Calculated properties

Crystal; Case; Functional; Remark; Result
one Ru atom on free-standing monolayer 1H-WSe2 with one Se vacancy in the upper face; where it lands from above, in a periodic sheet of 80 atoms; r²SCAN+rVV10; -; "highest filled level relative to the vacuum (on the atom's side) -4.77 eV; lowest empty level relative to the vacuum (on the atom's side) -3.85 eV"
Cr single atom on pristine 1T-phase HfSe2 monolayer, free-standing; adsorption geometry, 48-atom sheet under periodic boundary conditions; r²SCAN+rVV10; -; "highest filled level relative to the vacuum (on the atom's side) -4.80 eV; lowest empty level relative to the vacuum (on the atom's side) -4.71 eV"
free-standing monolayer 1T-PtSe2 with two Se vacancies, one in each face and as close as they can be; periodically repeated sheet, 46 atoms in the repeat unit; r²SCAN+rVV10; -; "highest filled level relative to the vacuum -5.62 eV; lowest empty level relative to the vacuum -4.86 eV"
Bi adatom on freestanding h-BN (monolayer) with a Stone-Wales bond-rotation defect; adsorption from the upper side, 72 sheet atoms per supercell; r²SCAN+rVV10; the atom heals the defect; "highest filled level relative to the vacuum (on the atom's side) -5.32 eV; lowest empty level relative to the vacuum (on the atom's side) -2.78 eV"